First-principles data

* AlPt<sub>7</sub> in Fm-3m, #225, gallium on the aluminum site, 1 out of 4: optB86b-vdW (remark: doubtful: it includes the strain energy of another functional's geometry) ΔE<sub>sub</sub> 0.89 eV